DFT results

Calculations on the (010) facet of monoclinic CaBiO₃ in P2₁/c, no. 14 (9.0 Å thick film) with r²SCAN yield an ionization potential (IP) of 5.7 eV.
Calculations on the (001) facet of B1 strontium monosulfide (14.9 Å thick film) with r²SCAN yield an ionization potential (IP) of 4.7 eV.
Calculations on a sheet of PtS2 in Pbca (4 layers) with sX-LDA yield an ionization potential (IP) of 6.0 eV.
With MS2, we obtain for the (112̄0) facet of trigonal GaAl₂As₃ in P3m1, no. 156 (8.0 Å thick film) an ionization potential (IP) of 5.5 eV.